First-principles data

- zinc blende AlP, -2.4% (111) biaxial strain: DFT (LDA) strain energy per atom 14.49 meV per atom, ⟨σ∥⟩ (tension positive) -4.935 GPa
- BaSSe2 (P-421m, no. 113), uniaxial ε_[100] = -3%, ε⊥ = 0: rSCAN strain energy per atom 4.531 meV per atom, uniaxial normal stress (compression negative) -1.750 GPa
- Zn2SSe (R3m), +2% biaxial strain in the (0001) plane, other dimensions held: DFT (r2SCAN) strain energy per atom 8.277 meV per atom, ⟨σ∥⟩ (tension positive) 3.149 GPa
- kesterite-type Cu2Se4SnZn, +0.5% (100) biaxial strain: r2SCAN+rVV10 strain energy per atom 0.255 meV per atom, ⟨σ∥⟩ (tension positive) 0.358 GPa
- BiSbO3 (Pna21), -1.5% uniaxial strain along [100]: DFT-PBEsol strain energy per atom 0.694 meV per atom, uniaxial normal stress (compression negative) -0.865 GPa
- Se3Y2 (C2/m, no. 12), -3% (001) biaxial strain: DFT-PBEsol strain energy per atom 14.97 meV per atom, ⟨σ∥⟩ (tension positive) -3.005 GPa
- AlGa2PSb2 (P3m1, no. 156), +2% (10-10) biaxial strain: HISS strain energy per atom 9.088 meV per atom, ⟨σ∥⟩ (tension positive) 2.755 GPa
- Sr4Ti3O10 (I4/mmm), -1.6% biaxial strain in the (110) plane: rigid-ion Morse (force field) strain energy per atom 6.559 meV per atom, ⟨σ∥⟩ (tension positive) -5.263 GPa